rhombohedral PbIr3B (space group R-3m) by MACE-MPA-0 (machine-learned potential) → formation energy from the elements 0.01 eV per atom
monoclinic AlGaIn2Sb2As2 (space group Cm), +1.6% uniaxial strain along [001] by PET-OMat-S+D3(BJ) (machine-learned potential) → atomic volume 28.8 Å3/atom
cubic Zr4BN3 (space group Pm-3m), at 4 GPa by OFR2 → atomic volume 12.3 Å3/atom
triclinic C10H10O4S2 (space group P-1), at 4 GPa by SCAN → electron band mass 1.34 m₀